Compound  Space group  Case  Functional  Lowest zone-center optical phonon frequency (negative if imaginary) [cm⁻¹]
WC-type MoN  P-6m2  -  PET-MAD-S 1.6 (machine-learned potential)  302.3
Al4NP3  Amm2, no. 38  at a pressure of 4 GPa  DFT (r2SCAN)  102.6
Ta5Au  Cmmm, no. 65  -  DFT (PBEsol)  79.22
BaCu2Al  R-3m, no. 166  +0.75% strain applied along the [0001] axis  DFT (PBEsol)  55.41
Cs2Li4Br5Cl  I-42m  at 0.5 GPa  DFT (LDA)  53.84
MgPt2In  P4/mmm, no. 123  -  hybrid DFT (HSE06)  92.00
PbGe3  R3m, no. 160  -  DFT (r2SCAN)  28.77
Y4GaPS2  P2/m, no. 10  -  PET-OMat-S (machine-learned potential)  96.07